DFT results

According to r2SCAN+D4, a (10-1) slab of monoclinic C6O3N6 [P2_1] has a surface energy per unit area of 0.13 J m⁻².